ZrSi [P213, no. 198] by r2SCAN meta-GGA => formation energy -0.48 eV per atom [observed: ZrSi (FeB type, Pnma): formation enthalpy -37 kcal/mol (298 K)]